Compound  Symmetry  Functional  Result
Pt$_2$ScCa  No. 123  DFT-r2SCAN  partial DOS of Ca 3d states at E$_F$ per eV and Ca atom 0.31; partial DOS of Sc 3d states at E$_F$ per eV and Sc atom 0.53; partial DOS of Pt 5d states at E$_F$ per eV and Pt atom 0.16
Sn$_6$InMg  No. 123  DFT-r2SCAN  partial DOS of In 5s states at E$_F$ per eV and In atom 0.17; partial DOS of In 5p states at E$_F$ per eV and In atom 0.31; partial DOS of Sn 5s states at E$_F$ per eV and Sn atom 0.083; partial DOS of Sn 5p states at E$_F$ per eV and Sn atom 0.45
Er3NiAl3Ge2  P-62m  DFT-r2SCAN  partial DOS of Er 5d states at E$_F$ per eV and Er atom 0.53; partial DOS of Ni 3d states at E$_F$ per eV and Ni atom 0.67; partial DOS of Al 3p states at E$_F$ per eV and Al atom 0.24; partial DOS of Ge 4s states at E$_F$ per eV and Ge atom 0.032; partial DOS of Ge 4p states at E$_F$ per eV and Ge atom 0.18
Au$_3$La$_{10}$As$_8$O$_{10}$  No. 87  DFT-r2SCAN  partial DOS of La 5d states at E$_F$ per eV and La atom 0.015; partial DOS of La 4f states at E$_F$ per eV and La atom 0.006; partial DOS of Au 5d states at E$_F$ per eV and Au atom 0.075; partial DOS of As 4s states at E$_F$ per eV and As atom 0.017; partial DOS of As 4p states at E$_F$ per eV and As atom 0.12; partial DOS of O 2p states at E$_F$ per eV and O atom 0.002
Pd$_4$Mg$_3$Sc  No. 123  DFT-r2SCAN  partial DOS of Sc 3d states at E$_F$ per eV and Sc atom 0.55; partial DOS of Pd 4d states at E$_F$ per eV and Pd atom 0.14
Ca3Ag6Sn5  Immm  DFT-r2SCAN  partial DOS of Ca 3d states at E$_F$ per eV and Ca atom 0.37; partial DOS of Ag 4d states at E$_F$ per eV and Ag atom 0.069; partial DOS of Sn 5s states at E$_F$ per eV and Sn atom 0.042; partial DOS of Sn 5p states at E$_F$ per eV and Sn atom 0.61
GaRh$_6$Mn$_5$  No. 71  DFT-r2SCAN  partial DOS of Mn 3d states at E$_F$ per eV and Mn atom 0.28; partial DOS of Rh 4d states at E$_F$ per eV and Rh atom 0.55; partial DOS of Ga 4s states at E$_F$ per eV and Ga atom 0.037; partial DOS of Ga 4p states at E$_F$ per eV and Ga atom 0.20
BiVTi  No. 139  r2SCAN+rVV10  partial DOS of Ti 3d states at E$_F$ per eV and Ti atom 1.01; partial DOS of V 3d states at E$_F$ per eV and V atom 0.70; partial DOS of Bi 6s states at E$_F$ per eV and Bi atom 0.026; partial DOS of Bi 6p states at E$_F$ per eV and Bi atom 0.29
AuRh$_2$Mg$_6$  No. 164  DFT-r2SCAN  partial DOS of Rh 4d states at E$_F$ per eV and Rh atom 0.69; partial DOS of Au 5d states at E$_F$ per eV and Au atom 0.068
RuTa$_3$Ti$_2$  No. 194  DFT-r2SCAN  partial DOS of Ti 3d states at E$_F$ per eV and Ti atom 0.50; partial DOS of Ta 5d states at E$_F$ per eV and Ta atom 0.35; partial DOS of Ru 4d states at E$_F$ per eV and Ru atom 0.14
Ca$_6$Sb$_3$O$_2$  No. 139  r2SCAN+rVV10  partial DOS of Ca 3d states at E$_F$ per eV and Ca atom 0.14; partial DOS of Sb 5s states at E$_F$ per eV and Sb atom 0.003; partial DOS of Sb 5p states at E$_F$ per eV and Sb atom 1.19; partial DOS of O 2p states at E$_F$ per eV and O atom 0.072
FeLaGe$_2$  No. 65  DFT-r2SCAN  partial DOS of La 5d states at E$_F$ per eV and La atom 0.47; partial DOS of La 4f states at E$_F$ per eV and La atom 0.093; partial DOS of Fe 3d states at E$_F$ per eV and Fe atom 0.96; partial DOS of Ge 4s states at E$_F$ per eV and Ge atom 0.033; partial DOS of Ge 4p states at E$_F$ per eV and Ge atom 0.21
Rh$_2$Si  No. 225  DFT-r2SCAN  partial DOS of Rh 4d states at E$_F$ per eV and Rh atom 0.62; partial DOS of Si 3p states at E$_F$ per eV and Si atom 0.18
Al$_8$Mn$_5$  No. 217  DFT-r2SCAN  partial DOS of Mn 3d states at E$_F$ per eV and Mn atom 0.56; partial DOS of Al 3p states at E$_F$ per eV and Al atom 0.14
CoTaSi  No. 62  DFT-r2SCAN  partial DOS of Ta 5d states at E$_F$ per eV and Ta atom 0.24; partial DOS of Co 3d states at E$_F$ per eV and Co atom 0.36; partial DOS of Si 3p states at E$_F$ per eV and Si atom 0.033
InY$_2$LaN  No. 123  DFT-r2SCAN  partial DOS of La 5d states at E$_F$ per eV and La atom 0.61; partial DOS of La 4f states at E$_F$ per eV and La atom 0.052; partial DOS of Y 4d states at E$_F$ per eV and Y atom 0.64; partial DOS of In 5s states at E$_F$ per eV and In atom 0.003; partial DOS of In 5p states at E$_F$ per eV and In atom 0.015; partial DOS of N 2p states at E$_F$ per eV and N atom 0.032
Ga$_3$Rh$_4$Si  No. 139  DFT-r2SCAN  partial DOS of Rh 4d states at E$_F$ per eV and Rh atom 0.34; partial DOS of Ga 4s states at E$_F$ per eV and Ga atom 0.083; partial DOS of Ga 4p states at E$_F$ per eV and Ga atom 0.14; partial DOS of Si 3p states at E$_F$ per eV and Si atom 0.15
Pt$_4$PdCa$_2$Si$_3$  No. 115  DFT-r2SCAN  partial DOS of Ca 3d states at E$_F$ per eV and Ca atom 0.29; partial DOS of Pd 4d states at E$_F$ per eV and Pd atom 0.41; partial DOS of Pt 5d states at E$_F$ per eV and Pt atom 0.48; partial DOS of Si 3p states at E$_F$ per eV and Si atom 0.56
AlMnRu$_2$  No. 225  DFT-r2SCAN  partial DOS of Ru 4d states at E$_F$ per eV and Ru atom 0.56; partial DOS of Mn 3d states at E$_F$ per eV and Mn atom 0.40; partial DOS of Al 3p states at E$_F$ per eV and Al atom 0.046
NbTa$_2$Ti  No. 123  DFT-r2SCAN  partial DOS of Ti 3d states at E$_F$ per eV and Ti atom 1.53; partial DOS of Ta 5d states at E$_F$ per eV and Ta atom 1.02; partial DOS of Nb 4d states at E$_F$ per eV and Nb atom 0.94
Bi$_2$Y$_2$Sr$_2$P  No. 139  r2SCAN+rVV10  partial DOS of Sr 4d states at E$_F$ per eV and Sr atom 0.59; partial DOS of Y 4d states at E$_F$ per eV and Y atom 1.21; partial DOS of Bi 6s states at E$_F$ per eV and Bi atom 0.025; partial DOS of Bi 6p states at E$_F$ per eV and Bi atom 0.063; partial DOS of P 3p states at E$_F$ per eV and P atom 0.081
WNb$_3$S$_6$  No. 182  DFT-r2SCAN  partial DOS of Nb 4d states at E$_F$ per eV and Nb atom 0.17; partial DOS of W 5d states at E$_F$ per eV and W atom 0.96; partial DOS of S 3p states at E$_F$ per eV and S atom 0.034
C12H4CoS12  P-1  r2SCAN+rVV10  partial DOS of Co 3d states at E$_F$ per eV and Co atom 0.19; partial DOS of C 2p states at E$_F$ per eV and C atom 0.050; partial DOS of H 1s states at E$_F$ per eV and H atom 0.00; partial DOS of S 3p states at E$_F$ per eV and S atom 0.098
Ga$_2$InSe$_4$  No. 111  r2SCAN+rVV10  partial DOS of In 5s states at E$_F$ per eV and In atom 0.35; partial DOS of In 5p states at E$_F$ per eV and In atom 0.13; partial DOS of Ga 4s states at E$_F$ per eV and Ga atom 0.25; partial DOS of Ga 4p states at E$_F$ per eV and Ga atom 0.12; partial DOS of Se 4p states at E$_F$ per eV and Se atom 0.19